Computed values

Crystal; Space group; System; Functional; Result
LaPd2Sb2; P4/nmm, No. 129; neutral Sb vacancy (4-fold site), 30 atoms per supercell; r²SCAN; "mean outward shift of the defect site's first shell of neighbours -0.010 Å; largest shift of a host atom 0.153 Å"
beta-AlGaO3; C2/m; -; GGA-PBE; volume 10.2 Å³ per atom